Calculated properties

Calculations on random substitution of tantalum by molybdenum in tantalum (Ta) (space group Im-3m, no. 229) (12.0 defects per 100 lattice sites, static lattice, directionally averaged) with LDA + Kubo-Greenwood on PBEsol geometries (remark: spin-orbit coupling, which is left out, would probably raise it) yield a residual resistivity of 7.8 μΩ cm and a residual resistivity per defect concentration of 0.65 μΩ cm per % of sites.